compound	system	method	energy of mixing from Mo3ReS8 and V3ReS8 as such sheets [meV/atom]
vanadium molybdenum rhenium sulfide (V2MoReS8)	nanosheet	rev-vdW-DF2	-29.80